First-principles data

Within HSE06, N_O near the a-Al2O3/a-InGa3Zn2O8 interface (1.2 Å into the amorphous Al2O3 from interface 1, at a site bonded to 2 Al + 1 Ga) (remark: one site in one model; not converged with the cell's size; this method missed its lab check) is found to have a transition level above valence band of amorphous InGa3Zn2O8 (+1/0) of 1.95 eV, a transition level below conduction band of amorphous InGa3Zn2O8 (+1/0) of 0.91 eV, a transition level above valence band of amorphous Al2O3 (+1/0) of 1.67 eV and a transition level below conduction band of amorphous Al2O3 (+1/0) of 3.77 eV. Within TASK, In_Hf near the a-HfO2/a-InGa3Zn2O8 interface (0.4 Å into the amorphous HfO2 from interface 1, at a site bonded to 6 O) (remark: one site in one model; one charge is only metastable; the same calculation in HSE06 missed its lab check) is found to have a transition level above valence band of amorphous InGa3Zn2O8 (0/-1) of 0.40 eV.